HI adsorbed on the Mo (110) facet | rev-vdW-DF2 (remark: some starts fell apart, so it may be short-lived) | zero-point energy change on adsorption 0.02 eV | net Bader charge on the adsorbate -0.10 e | work function change on adsorption (one adsorbate per 1.12 nm²) -0.45 eV | highest harmonic wavenumber of the adsorbate 1558 cm-1